First-principles data

## hexagonal GeO2 (space group P6_422), on the lattice of TiO2
r2SCAN results
lowest zone-center optical phonon frequency (negative if imaginary): 103.4 cm-1

## orthorhombic AlGa2N3 (space group Imm2), at 8 GPa
r2SCAN results
volume per atom: 10.7 A^3/atom

## ZrS2 (space group Fm-3m)
LDA+SOC results
average Fermi velocity: 3.217 10⁵ m/s

## rhombohedral LiAgCl2 (space group R-3m)
PBEsol results
remark: without LO-TO splitting
ω_max(Γ): 332 cm-1